First-principles data

| crystal | space group | system | method | calculated widest band gap in the vicinity of the Fermi level [eV] | calculated electronic gap between occupied and empty levels [eV] |
|---|---|---|---|---|---|
| LaY2LuO6 | R3 | - | B3LYP | 6.204 | 6.204 |
| ordered Mg₀.₇₅Cd₀.₂₅S₀.₅Se₀.₅ | Cmm2, #35 | neutral V(Se) defect, calculated in a cell of 32 atoms | sX-LDA | 2.227 | 2.227 |